At the r2SCAN+rVV10 level, the band of the Si-O stretch of OH bonded to Si (mixed with the bend of OH bonded to Si; motion of the slab's own bonds; the lower in wavenumber of 2 such; one mode per cell) at the reacting site after the step O-H* + HfCl4 → O-HfCl3* + HCl on α-quartz SiO2(0001) with 9.7 geminal silanols per nm² (in-plane cell area of 1.4 nm²) (remark: the product may have lower forms; less sure, as it couples to atoms that were held) shows a share of the named motion in the band of 48 %.